Simulation summary

| Compound | Symmetry | Theory | Electron density-of-states effective mass [mₑ] | Effective density of states for electrons at T = 300 K [cm^-3] | Energy separation to the next conduction band [eV] | Hole effective mass m_p* [mₑ] | Hole DOS effective mass [mₑ] | N_v at 300 K [cm^-3] |
|---|---|---|---|---|---|---|---|---|
| C12H12BrNO5 | P21 | r2SCAN+rVV10 | 10 | 7.9e+20 | 0.00 | 9.1 | 10 | 8.3e+20 |
| Tl2HfF6 | P-3m1 | DFT-r2SCAN | 0.96 | 2.4e+19 | 1.04 | 2.0 | 4.0 | 2e+20 |